Compound; Symmetry; Method; ΔHf [eV per atom]
monoclinic W2TiTaSi4C8; Cm; DFT-r2SCAN; 0.0